Fe<sub>3</sub>B<sub>2</sub>O<sub>6</sub> in #58 by r²SCAN -> ΔE<sub>f</sub> -1.86 eV/atom
SnAl<sub>2</sub>MgN<sub>4</sub> in #7 by r²SCAN -> ΔE<sub>f</sub> -1.06 eV/atom